Calculated properties

| crystal | symmetry | system | functional | remark | result |
|---|---|---|---|---|---|
| In<sub>2</sub>BiO<sub>5</sub> | C2/c | Cl at the O position (next to 2 Bi and 2 In), substituted fraction x = 1/20 | GGA-PBEsol | - | substitution energy 0.99 eV |
| Cd<sub>2</sub>HgSe<sub>2</sub>Te (11-20) | P3m1 | d<sub>slab</sub> = 6.6 Å | HSE | - | ionization energy 5.83 eV |
| SrRuOsO<sub>6</sub> (11-20) | P312 | d<sub>slab</sub> = 7.9 Å | r²SCAN | doubtful | magnetic moment 0.07 μB per atom |
| ScZn2 | P63/mmc | In substituting for Zn (6-fold site), 1 in 24 | r²SCAN+SOC | - | density of states within about 0.4 eV of the Fermi level 0.747 states/eV per atom |
| Nb<sub>3</sub>Au<sub>2</sub> | I4/mmm | Mo at the Au position, substituted fraction x = 1/10 | OFR2 | - | density of states within about 0.4 eV of the Fermi level 0.749 states/eV per atom |
| PbSn<sub>3</sub>Te<sub>3</sub>Se | Amm2 | - | GGA-PBEsol | - | density 6.996 g/cm³; mean distance to the nearest neighbour 3.071 Å; lattice constant a 4.410 Å; lattice constant b 12.50 Å; lattice constant c 8.826 Å; mean distance from Te to its 6 nearest neighbours 3.147 Å |
| BaFe<sub>2</sub>Si<sub>2</sub> | I4/mmm | - | PET-OMat-S (machine-learned potential) | - | elastic constant C44 47.13 GPa; Poisson's ratio (Hill average) 0.224; longitudinal speed of sound in a polycrystal 4.950 km/s; transverse speed of sound in a polycrystal 2.954 km/s; elastic Debye temperature 362.4 K |
| Ti<sub>2</sub>Pd<sub>3</sub>Ag | P4/mmm | - | GGA-PBEsol | - | bulk modulus 160 GPa |
| Fe<sub>5</sub>Sb<sub>2</sub>As<sub>2</sub> | Imm2 | - | r²SCAN | - | density of states within about 0.4 eV of the Fermi level 0.577 states/eV per atom; spin polarisation near the Fermi level -29.76 %; largest spin moment on one atom 2.884 μB; energy of mixing from Fe5Sb4 and Fe5As4 in the Imm2 structure 53.52 meV/atom |
| CrAsSe | Pca2<sub>1</sub> | neutral Cr vacancy defect, 24-atom cell, μ<sub>i</sub> = μ<sub>i</sub>(pure element) | r²SCAN | - | formation energy 3.45 eV |
| CrAs<sub>2</sub> | Pnn2 | - | r²SCAN | - | calculated gap between filled and empty levels 0.027 eV |
| MgHfPt14 | P4/mmm | neutral Pt vacancy (site 5 of 5), 32-atom cell, from the pure elements | r²SCAN+SOC | doubtful: it includes the strain energy of another functional's geometry | formation energy 1.35 eV |
| CrCdO<sub>6</sub>I (11-20) | P312 | d<sub>slab</sub> = 10.2 Å | r²SCAN+rVV10 | not the ground state | calculated band gap 1.05 eV |
| AgInGeO<sub>4</sub> | I-4 | - | GGA-PBEsol | - | volume 16.2 Å³ per atom |
| Sr<sub>4</sub>Mg<sub>5</sub>La (110) | P4/mmm | d<sub>slab</sub> = 11.5 Å | r²SCAN | - | surface energy 0.56 J/m² |
| Ca<sub>2</sub>RuSi<sub>2</sub> (001) | C2/m | d<sub>slab</sub> = 8.8 Å | GGA-PBEsol | - | surface energy 1.01 J/m² |